Simulation summary

formula  space group  system  method  remark  critical engineering strain εc at peak tensile stress [%]
MoP (molybdenum phosphide)  P-6m2  WC-type structure, in tension along [0001], other stresses relaxed  RPBE  not checked against measurements; in r2SCAN an instability sets in before the peak  37.5